1. pseudobrookite Sc2TiO5, temperature: 300: Boltzmann equation in the hybrid HSE06 directionally averaged HSE06 κ_L at 300 K 9.4 W/m·K, lattice thermal conductivity along the least conductive direction at 300 K (BTE, HSE06) 8.73 W/m·K, max/min LTC anisotropy at 300 K (DFT-HSE06 + BTE) 1.12, mean phonon Γ/ω (HSE06, 300 K) 2.5 %, fractional contribution of the wave-like channel to κ_ph at T = 300 K (BTE, HSE06 force constants) 7.44 %